Computed values

When the sodium lithium gallium antimonide NaLi2GaSb2 (Pmc21, orthorhombic) is calculated with DFT (r2SCAN), the mean electron mass is 0.46 electron masses.